Computed values

When Ni(CH2CHCH2)2* dissociation to Ni(CH2CHCH2)(CH2CCH2)* + H* on the (100) face of Ni-terminated δ-Ni2Si, axes chosen so that b < a < c, carrying 4.8 I per nm² (slab area 1.05 × 10⁻¹⁴ cm² per cell) is calculated with rev-vdW-DF2 (remark: this method missed its lab check on clean surfaces' barriers; close to its periodic image, so may depend on the cell's size; the barrier may be too high, as the path starts above the reactants' lowest state; the layer rearranges into a higher form than its reference, and a lower one may exist), the reaction barrier measured from the adsorbed reactant is 1.50 eV.

When interstitial Mo diffusion in hexagonal hafnium diboride [P6/mmm] is calculated with PBEsol on r2SCAN geometries (remark: not checked against measurements; may not be converged with the cell's size; a lower path may be missing), the solution energy at the highest saddle point, relative to bulk Mo is 15.00 eV.

We ran LAK on r2SCAN geometries on an O atom (bonded to 4 In; 2.82 Å from the defect) at interstitial H (charge -1; as a hydroxyl; nearest metals In at 2.5 Å, In at 2.6 Å, In at 2.6 Å, In at 2.7 Å and In at 3.0 Å) in a-In2O3 (remark: such values missed their lab check; a learned potential made the glass; it may ionize in a larger cell; metals trap two of the electrons, and in HSE06 such forms are almost never as stable as charge +1; includes a lasting rearrangement of the glass) and found that its ¹⁷O quadrupolar coupling constant C_Q is 2.61 MHz.

We ran PBEsol on the band of the bend of OH bonded to Hf and Si (one mode per cell) at the reacting site after the step O-H* + Hf(OEt)4 → O-Hf(OEt)3* + EtOH on α-cristobalite SiO2(101) with 4.9 single silanols per nm² (1.6 nm² cell) (remark: not checked against measurements; the product may have lower forms) and found that its out-of-plane IR intensity per cell is 87 km/mol.

When Cd migration by the interstitial mechanism in CoSi2 [Fm-3m] is calculated with r2SCAN (remark: not checked against measurements), the 3D migration barrier is 2.82 eV and the solution energy at the highest saddle point, relative to bulk Cd is 6.16 eV.

When one impact of a neutral 25 eV O atom on bare Cu(111) (incident along the normal, on a line that passes 0.71 Å from Cu at the top and 1.90 Å from Cu at the top, slab at 0 K, depths below the host's highest atom, negative above it) is calculated with r2SCAN molecular dynamics (remark: the total energy wasn't well conserved; one trajectory, not a mean), the Ek(slab) after 93 fs is 4.83 eV and the Ek(slab) after 514.3 fs is 3.54 eV.

When the reactant complex of the gas-phase protolysis Ir(Me-amd)(CO)2 + HI → IrI(CO)2 + HMe-amd (singlet; HMe-amd: N,N'-dimethylacetamidine, Me-amd: N,N'-dimethylacetamidinate) is calculated with PW6B95-D3(BJ)//ωB97X-D3(BJ) (remark: not checked against measurements), the H(298 K) − ΣH(free reactants, 298 K) is -43.0 kJ mol⁻¹.

When Ta_{i} in sapphire (aluminium oxide) (charge +1, spin 1, about S6 symmetry, nucleus: O with 4 Al at 1.82 to 1.98 Å, 4.48 Å from the atom with the most spin, mean of 6 alike) is calculated with HSE06, the oxygen-17 hyperfine interaction tensor eigenvalue closest to zero is -0.36 MHz, the oxygen-17 hyperfine interaction tensor eigenvalue with the middle absolute value is -0.37 MHz, the ¹⁷O principal hyperfine coupling constant (largest in magnitude) is -0.85 MHz and the core-polarization contribution to the ¹⁷O isotropic hyperfine coupling constant is 0.04 MHz.